Calculated properties

At the r2SCAN+rVV10 level, an O DB (two Hf backbonds) + H near the a-HfO$_2$/ML-WS$_2$ interface (at a depth of 1.2 Å in amorphous HfO$_2$ from interface 1) (remark: one site in one model; a lower structure may be missing; not checked against measurements) shows a binding energy (positive if bound) relative to interstitial H 5.6 Å into the amorphous HfO2 (Fermi level at the VBM of monolayer WS2) of 0.36 eV, a binding energy (positive if bound) relative to interstitial H 5.6 Å into the amorphous HfO2 (Fermi level at mid-gap of monolayer WS2) of 0.36 eV and a binding energy (positive if bound) relative to interstitial H 5.6 Å into the amorphous HfO2 (Fermi level at the CBM of monolayer WS2) of 0.36 eV. At the ωB97M-V/C-PCM//B3LYP-D4 with no outer waters level, the aqueous equilibrium [Zr(OH)4(H2O)2] + C4H6O4 ⇌ [Zr(C4H4O4)(OH)2(H2O)2] + 2 H2O (ligand, in any protonation state: succinate) (remark: not checked against measurements, and ωB97M-V/SMD's mean absolute error on binding constants is 9.3 log units) shows a log10 equilibrium constant (25 °C) of 5.6. According to HSE06 ΔSCF on r2SCAN geometries, an O atom (of a hydroxyl; neighbours Ga at 1.89 Å (which has 4 O), In at 2.22 Å (6 O); H at 0.970 Å; 0.97 Å from the defect) at an O vacancy holding two H (charge +2; as one H on metal and a hydroxyl; the missing O was bonded to 1 In, 1 Ga and 1 Zn; nearest metals Zn at 1.9 Å, Ga at 1.9 Å, In at 2.3 Å, Ga at 3.3 Å and In at 3.7 Å) in amorphous In-Ga-Zn oxide (In:Ga:Zn = 3:2:1) (remark: a learned potential made the glass; without the cell's charged background, about 0.2 eV higher per unit of positive charge) has an O 1s BE shift vs. mean O BE of the defect-free film of 1.95 eV. According to PBEsol on rescaled r2SCAN geometries, a pair of substitutional ruthenium (replacing molybdenum) and interstitial carbon atoms in Mo [Im-3m] (108-site supercell, pair distance 1.92 Å, no shared host neighbors, C coordinated to 5 Mo) (remark: not checked against measurements) has a binding energy of the complex (positive if association is favoured) of 0.477 eV. According to RPBE, a single W adatom on Rh(111) with a quarter monolayer of N (remark: not checked against measurements; the added element's arrangement is assumed) has an E$_d$ (hopping, easiest direction) of 1.173 eV. According to r2SCAN, an In atom (bonded to 6 O; 3.87 Å from the defect) at two interstitial H from a split H2 (charge 0; as one H on metal and a hydroxyl; the metals nearest to either H are In at 1.8 Å, Ga at 2.6 Å, In at 2.7 Å, In at 2.7 Å and In at 2.8 Å) in amorphous In-Ga mixed oxide with a molar In-to-Ga ratio of 2:1 (remark: such values missed their lab check, which had only other elements; a learned potential made the glass) has a ¹¹⁵In NMR quadrupolar coupling parameter C_Q of 170 MHz and a η (EFG) of 0.65. At the r2SCAN level, the N-Al pair (N$_\text{Ge}$–Al$_\text{Ge}$) in diamond-cubic Ge [Fd-3m] (at the measured lattice, charge 0, C3v symmetry, local vibrational mode: the 2nd highest of 4, 2-fold degenerate) shows a harmonic wavenumber shift Δν for ¹⁵N-for-¹⁴N substitution at the defect's nitrogen atom of -9.9 cm-1. According to transition-state theory with Eckart tunneling on r2SCAN-D4//ωB97X-D3(BJ), the gas-phase protolysis WOCl4 + CH3CH2OH → WO(CH3CH2O)Cl3 + HCl (remark: the same calculation in ωB97M-V missed its lab check on rates; overstated, as the saddle lies below the reactants) has a log10 k at 100 °C (high-pressure limit, k in cm³ molecule⁻¹ s⁻¹) of -12.3, a log10 k at 200 °C (high-pressure limit, k in cm³ molecule⁻¹ s⁻¹) of -12.8, a log10 k at 300 °C (high-pressure limit, k in cm³ molecule⁻¹ s⁻¹) of -13.1 and a log10 k at 400 °C (high-pressure limit, k in cm³ molecule⁻¹ s⁻¹) of -13.3. According to RPBE, ZrO$_2$ [Pca2$_1$] (polar orthorhombic cell, lattice parameters b < c < a, shear along [010] on (001), other stresses fully relaxed) has a true shear stress at a shear strain of 1.4% of 1.01 GPa, a true shear stress at a shear strain of 3.5% of 2.49 GPa, a true shear stress at a shear strain of 5.2% of 3.66 GPa, a true shear stress at a shear strain of 6.1% of 4.22 GPa, a true shear stress at a shear strain of 7% of 4.75 GPa and a true shear stress at a shear strain of 8.8% of 5.52 GPa. According to PBE0-D3(BJ) on r2SCAN+rVV10 geometries, the reaction Si-N + CH3OH → Si-OCH3 + H-N of one molecule with one Si-N bond in SiBCN glass (H atomic fraction 8%, model stoichiometry Si$_{28}$B$_{24}$N$_{54}$C$_8$H$_{10}$) (for cleavage of one 1.84 Å bond chosen for its low transition- and final-state energies, with attack on Si bound to 4 N and the leaving N bridging 3 Si at 108° and 129° to the cleaved bond) (remark: the same calculation in r2SCAN+rVV10 missed its lab check on reaction energies; the glass is a bond-switching model; this glass's gap and easiest reactions may be those of defects) has an overall reaction energy from the free gas molecule and guest-free glass to the product (negative if downhill) of -2.27 eV. According to rev-vdW-DF2, an ordered monolayer of the phosphonic acid C10H6F17O3P (R-PO(OH)2 → RPO3* + H2, R = 1H,1H,2H,2H-perfluorodecyl) on bare Al(111) surface (packing density 2.9 molecules/nm², 1 per supercell) has a no. of gauche bonds in tails of 0 per cell, an average number of bonds formed with the substrate of 3 per molecule and an avg. bond length, adsorbate O to substrate Al of 1.86 Å. At the HSE06 level, the vacancy-N pair (v$_\text{Ga}$–N$_\text{As}$) in cubic GaAs (lowest formation energy configuration for each q) (remark: the spin is unsure; it may have changed its form) shows a charge transition level ε(-1/-2) relative to the VBM at -2% biaxial strain in the (001) plane, most favorable defect orientation of 0.303 eV. According to HISS, As on O's site in wurtzite ZnO [P63mc] (net spin 1 μB at charge +4 and 0 μB at charge +3) (remark: it has rearranged away from the named sites; one charge is never the lowest (negative U); the same atoms are lower as another defect; an unsure charge correction; such values missed their lab check) has a vertical emission energy for recombination of a conduction band electron with the defect in charge state +4 of 1.48 eV and an E$_{abs}$ for hole photoemission to the valence band from q = +4 (vertical) of 1.98 eV. At the HSE06 on r2SCAN geometries level, Cd-doped InAlP$_2$ (P-4m2, 1.4×10²¹ cm⁻³, 12.5% of In sites substituted) (chemically ordered alloy, periodic neutral impurities, r2SCAN lattice of the undoped host, spin-orbit coupling neglected) (remark: this method missed its lab check) shows an optical effective mass of holes m*$_{opt}$ of 0.692 m₀ and a ħω_p of 1.65 eV. According to RPBE at r2SCAN's lattice, the vacancy-B pair (v$_\text{Ga}$–B$_\text{Ga}$) in wurtzite GaN [P6$_3$mc] (C1-symmetric defect with net charge -1) has an average distance between the defect B atom and 2 neighboring N atoms of 1.609 Å. According to PW6B95-D3(BJ)//ωB97X-D3(BJ), the gas-phase reaction WCl5 + Si(OSiH3)3 → WCl4 + SiCl(OSiH3)3 (second reactant: a molecular model of an E′ centre, which is a threefold Si with an unpaired electron; surface modeled: silica) (remark: not checked against measurements; strong spin-orbit coupling is left out) has a ΔH$_{rxn}$ at 298 K of -234.5 kJ/mol.